DFT results

compound & space group & case & functional & result \\
\hline
Si & Fd-3m, No. 227 & ordered alloy formed by replacing 1 out of every 16 Si atoms with In, Si15In (F-43m), uncharged cell & r²SCAN & average cell edge a reduced to the host unit cell 5.508 Å; misfit volume per In solute atom with respect to the pure host 12.3 Å³ \\
AlN & P63mc & ordered alloy with B on 1 of 8 Al sites, wurtzite structure, neutral Al7BN8 cell of symmetry P3m1 & r²SCAN & average cell edge a reduced to the host unit cell 3.048 Å; average lattice constant ⟨c⟩ in terms of the host cell 4.864 Å; misfit volume per B solute atom with respect to the pure host -9.6 Å³ \\
Ge & Fd-3m, No. 227 & ordered alloy formed by replacing 1 out of every 16 Ge atoms with Pb, Ge15Pb (F-43m), uncharged cell & PBEsol & average cell edge a reduced to the host unit cell 5.759 Å \\
GaAs & F-43m, No. 216 & ordered alloy formed by replacing 1 out of every 8 Ga atoms with Sc, Ga7ScAs8 (F-43m), uncharged cell & r²SCAN & average cell edge a reduced to the host unit cell 5.735 Å; misfit volume per Sc solute atom with respect to the pure host 12.7 Å³ \\
GaN & P63mc, No. 186 & ordered alloy formed by replacing 1 out of every 8 Ga atoms with Fe, B4 parent lattice, cell formula Ga7FeN8, cell symmetry P3m1, total charge 0 & r²SCAN & average cell edge a reduced to the host unit cell 3.193 Å; average lattice constant ⟨c⟩ in terms of the host cell 5.196 Å; Fe site moment, m(Fe) 3.90 μ_B; misfit volume per Fe solute atom with respect to the pure host 0.8 Å³ \\